Computed values

Crystal & Symmetry & Case & Method & Remark & Result \\
\hline
Mo$_{2}$N & I4$_{1}$/amd, no. 141 & biaxially strained by +2.4% in the (001) plane & DFT (PBEsol) & - & N(E) within ~0.2 eV of E$_{F}$ 0.672 states/eV per atom; strain energy per atom 21.13 meV per atom; average in-plane stress (σ$_{xx}$ + σ$_{yy}$)/2 (tensile > 0) 11.59 GPa \\
Ag6InSn & Pmm2 & - & DFT (PBE) & doubtful & N(E) within ~0.2 eV of E$_{F}$ 0.335 states/eV per atom \\
C15 MgZn$_{2}$ & - & -3% equibiaxial strain in (001), other strain components zero & DFT (PBE) & - & N(E) within ~0.2 eV of E$_{F}$ 0.223 states/eV per atom; average in-plane stress (σ$_{xx}$ + σ$_{yy}$)/2 (tensile > 0) -6.699 GPa \\
Ni$_{3}$Cu$_{3}$Al$_{2}$ & P$\bar{4}$m2, no. 115 & biaxially strained by -0.5% in the (110) plane & DFT (PBEsol) & - & N(E) within ~0.2 eV of E$_{F}$ 0.334 states/eV per atom; strain energy per atom 0.562 meV per atom; average in-plane stress (σ$_{xx}$ + σ$_{yy}$)/2 (tensile > 0) -1.625 GPa \\